DFT results

Task: estimate the GAM result for neutral interstitial Cu in CuScCaS2Te (space group Cmcm, no. 63) (relative to the pure elements, supercell of 36 atoms) (remark: doubtful: it includes the strain energy of another functional's geometry).
Answer: defect formation energy 1.51 eV

Q: What does SevenNet-l3i5 (machine-learned potential) give for a neutral vacancy on the Pt sublattice in PtTiSi (space group Pnma, no. 62) (relative to the pure elements, supercell of 24 atoms)?
A: The defect formation energy is 2.18 eV.

Q: What does r2SCAN give for a neutral vacancy on the Al sublattice (next to 2 As and 2 P) in Al2Ga2P3As (space group Pm, no. 6) (relative to the pure elements, supercell of 32 atoms)?
A: The defect formation energy is 4.80 eV.

Q: What does r2SCAN give for a neutral vacancy on the Zr sublattice (next to 2 La and 10 Zr) in Zr8La (space group I4/mmm, no. 139) (Zr-rich limit, 27-atom supercell)?
A: The defect formation energy is 1.37 eV.

Q: What does r²SCAN+rVV10 give for neutral antisite Hf on the Ba sublattice (6-fold site) in HfBa2S4 (space group P21/m, no. 11) (relative to the pure elements, supercell of 28 atoms)?
A: The defect formation energy is 4.65 eV.

Q: What does PBEsol give for a neutral vacancy on the Sb sublattice (site 7 of 7) in Ga6InSb7 (space group Cm, no. 8) (relative to the pure elements, supercell of 42 atoms) (remark: doubtful: it relaxed to a cell whose proportions differ from the given one's by over 8%)?
A: The defect formation energy is 2.61 eV.

Task: estimate the r²SCAN+SOC result for a neutral vacancy on the Ti sublattice in Ti2Ba2O5 (space group P4/mmm, no. 123) (relative to the pure elements, supercell of 36 atoms).
Answer: defect formation energy 3.02 eV

Task: estimate the r2SCAN result for a neutral vacancy on the S sublattice in Pb2STe (space group P-1, no. 2) (relative to the pure elements, supercell of 32 atoms) (remark: doubtful).
Answer: defect formation energy 2.32 eV

Task: estimate the PET-OMat-S (machine-learned potential) result for neutral antisite B on the Fe sublattice in Al2FeB2 (space group P4/mbm, no. 127) (relative to the pure elements, supercell of 40 atoms).
Answer: defect formation energy 3.03 eV

Task: estimate the rSCAN result for neutral interstitial Se in Li4SSe (space group P4/mmm, no. 123) (relative to the pure elements, supercell of 48 atoms) (remark: doubtful: it includes the strain energy of another functional's geometry).
Answer: defect formation energy 1.91 eV

Q: What does HSE06 give for neutral antisite Pd on the Ge sublattice in InPd4PtGe (space group P4/mmm, no. 123) (relative to the pure elements, supercell of 28 atoms) (remark: doubtful: it includes the strain energy of another functional's geometry)?
A: The defect formation energy is 4.09 eV.

Task: estimate the vdW-DF-cx result for neutral antisite Se on the S sublattice (next to 4 Cd) in Zn3Cd3S2Se4 (space group P3m1, no. 156) (relative to the pure elements, supercell of 48 atoms) (remark: doubtful: it includes the strain energy of another functional's geometry).
Answer: defect formation energy 0.32 eV

Q: What does r2SCAN give for neutral antisite Au on the Mg sublattice (11-fold site) in ZnAu2Mg4 (space group R-3m, no. 166) (relative to the pure elements, supercell of 28 atoms)?
A: The defect formation energy is 0.22 eV.

Q: What does MACE-MPA-0 (machine-learned potential) give for a neutral vacancy on the O sublattice in InSr3O (space group Pmma, no. 51) (relative to the pure elements, supercell of 30 atoms)?
A: The defect formation energy is 5.60 eV.

Task: estimate the PET-OMAD-S (machine-learned potential) result for neutral interstitial In in AlIn2As3 (space group P63mc, no. 186) (relative to the pure elements, supercell of 36 atoms).
Answer: defect formation energy 1.96 eV

Task: estimate the LDA result for a neutral vacancy on the Se sublattice (site 2 of 2) in CrRbSe2 (space group R3m, no. 160) (relative to the pure elements, supercell of 28 atoms) (remark: doubtful: it includes the strain energy of another functional's geometry).
Answer: defect formation energy 3.28 eV

Q: What does r2SCAN give for neutral F in an interstitial position in Ba2KO6I (space group R-3, no. 148) (relative to the pure elements, supercell of 30 atoms)?
A: The defect formation energy is -0.51 eV.

Q: What does r2SCAN give for neutral antisite Sb on the In sublattice in Al2In2AsSb3 (space group P-4m2, no. 115) (relative to the pure elements, supercell of 32 atoms)?
A: The defect formation energy is 1.90 eV.

Task: estimate the r2SCAN result for neutral H in an interstitial position in Zr2O (space group P-31m, no. 162) (Zr-rich limit, 27-atom supercell).
Answer: defect formation energy -0.71 eV

Task: estimate the LDA result for a neutral vacancy on the Ir sublattice (4-fold site) in SnGaIr2Sr (space group P4/nmm, no. 129) (relative to the pure elements, supercell of 30 atoms) (remark: doubtful: it includes the strain energy of another functional's geometry).
Answer: defect formation energy 0.75 eV

Q: What does HSE06 give for neutral antisite Ir on the Sc sublattice in Ir9HfSc2 (space group P4/mmm, no. 123) (relative to the pure elements, supercell of 24 atoms) (remark: doubtful: it includes the strain energy of another functional's geometry)?
A: The defect formation energy is 2.33 eV.

Task: estimate the rVV10 result for a neutral vacancy on the Se sublattice (site 2 of 4) in Pt2SnS2Se4 (space group Cm, no. 8) (relative to the pure elements, supercell of 36 atoms).
Answer: defect formation energy 1.78 eV

Q: What does HSE06 give for a neutral vacancy on the Cu sublattice (site 2 of 4) in Ga2ZnCu9 (space group P4/mmm, no. 123) (relative to the pure elements, supercell of 48 atoms) (remark: doubtful: it includes the strain energy of another functional's geometry)?
A: The defect formation energy is 0.77 eV.

Q: What does PBEsol give for neutral interstitial Nb in Mn3Nb6O11 (space group P-3m1, no. 164) (relative to the pure elements, supercell of 40 atoms) (remark: not the ground state)?
A: The defect formation energy is 1.95 eV.